pair of neutral V and Co atoms in vacuum, pair potential normalized to the Coulomb repulsion of the bare nuclei, lowest electronic state obtained; scalar-relativistic r2SCAN (remark: not checked against measurements); screening function (0.5 Å apart): 0.0602; screening function (0.6 Å apart): 0.0363; screening function (0.7 Å apart): 0.0226